Computed values

According to r²SCAN, Al7GaLa7PbO24(112) surface (P1) has a surface energy of 1.40 J/m². At the r²SCAN level, the (110) facet of magnesium chromium fluoride (Mg3Cr2F12) (P-421m) shows an adsorption energy of CO by the try's functional of -1.19 eV and a length of the adsorbed CO's bond of 1.118 Å. At the the study of adsorption in HSE06 (starting from r2SCAN+rVV10's structures) level, the (100) surface of PdRuSi2Te2 (P21/c) (slab: large) shows an adsorption energy of CO by HSE06 of -0.41 eV. At the r2SCAN+rVV10 level, hafnium titanium iron silicide (HfTi2Fe6Si3) (Immm) shows a density of 8.27 g/cm³, an energy above competing phases of 69 meV/atom and a cohesive energy of 5.52 eV/atom. At the r²SCAN level, the (11-20) facet of lutetium copper selenide (LuCuSe2) (P3m1) shows a surface energy of 0.68 J/m². At the r²SCAN level, ordered Mg0.5Zn0.5As2 (F222) shows a shear modulus of 25 GPa and a Young's modulus of 64 GPa. According to r2SCAN+rVV10, Al4Tl8Si2Te3Se11 (P1) has a bulk modulus of 19 GPa. According to r²SCAN, lutetium germanide (Lu5Ge3) (Pnma) (remark: the magnetic order is undecided) has a magnetic moment of 0.08 μB per atom. At the r²SCAN level, niobium osmium boride (Nb2OsB2) (P4/mnc) shows a shear modulus of 168 GPa and a Young's modulus of 425 GPa. At the r²SCAN level, the (110) surface of L12 ScAl3 (Pm-3m) shows a work function of 4.00 eV. According to rev-vdW-DF2, scandium indium selenide (ScIn2Se4) (R-3m) has a formation energy of -0.86 eV per atom. According to RPBE, the (010) surface of TiW2Cr2Co5Ge5 (Imm2) has an adsorption energy of N by RPBE of -0.32 eV. According to r²SCAN, NiSiO3 (R-3) has a volume of 8.7 Å³ per atom. According to r²SCAN, the (10-1) facet of MnAl intermetallic (P-1) has a surface energy of 1.89 J/m². According to r²SCAN, lanthanum rhenium beryllium boride (LaReBeB3) (Cmmm) has a magnetic moment of 0.00 μB per atom. According to r²SCAN, the (11-20) facet of lanthanum silicide (La3Si2) (R-3) has a surface energy of 0.88 J/m². According to r²SCAN, the (10-10) facet of barium aluminum carbide (BaAl2C2) (P-3m1) has a surface energy of 0.79 J/m². According to r²SCAN, the (010) facet of La2PbBi intermetallic (Cmcm) (remark: on the La side of (010), N next to La, H to La and Pb) has a barrier to splitting adsorbed NH3 in r2SCAN of 1.05 eV, a barrier to splitting gaseous NH3 in r2SCAN of 0.29 eV and a transition-state energy for splitting NH3 in r2SCAN of 0.29 eV. At the r2SCAN+rVV10 level, Na3LiC4O8 (P-1) shows a bulk modulus of 38 GPa. According to r2SCAN+DMFT at 600 K with a fixed double counting, paramagnetic, thorium iron boride (ThFeB4) (Pbam) (double counting: fixed, kelvin: 600) has a paramagnet's gap by DMFT of 0.0 eV, a paramagnet's largest lasting local moment along one axis by DMFT of 0.57 μB and a largest instantaneous local moment along one axis by DMFT of 1.79 μB. According to r2SCAN+U+rVV10, Fe9Si12B3O40NH8 (P1) has a bulk modulus of 40 GPa. According to r²SCAN, Al2Ge2O7 (C2/c) has a formation energy of -2.48 eV per atom. According to r²SCAN, KClF (I4/mmm) has a magnetic moment of 0.00 μB per atom. According to r2SCAN+rVV10, PbSb2As2P4O22 (R-3) has a volume of 13.5 Å³ per atom.